DFT results

compound, symmetry, method, remark, top optical phonon [cm⁻¹]
Ta₂NbGa₂, #127, PBEsol, without LO-TO splitting, 308
MnAg3, I4/mmm, PBEsol, not the ground state; without LO-TO splitting, 189
SrAl₂SnO₆, #155, rigid-ion Morse (force field), without LO-TO splitting, 877
CuCoAl, #189, SevenNet-l3i5 (machine-learned potential), without LO-TO splitting, 356
C₁₈H₁₀S₂, #14, rVV10, without LO-TO splitting, 3119
CsLaOTe, #160, PBEsol, without LO-TO splitting, 272
Li2MgF4, Cmmm, PET-MAD-S 1.6+D3(BJ) (machine-learned potential), without LO-TO splitting, 585
TiVGe, #189, PET-OMat-S (machine-learned potential), without LO-TO splitting, 326
Mg₂Co₂Si, #127, SevenNet-l3i5 (machine-learned potential), without LO-TO splitting, 395
LiCoN, Pmn21, SevenNet-0 (machine-learned potential), without LO-TO splitting, 500
La₂TiZnTa₂O₂, #115, SevenNet-l3i5 (machine-learned potential), without LO-TO splitting, 421
HfZr₂VS₈, #21, MACE-MPA-0 (machine-learned potential), without LO-TO splitting, 382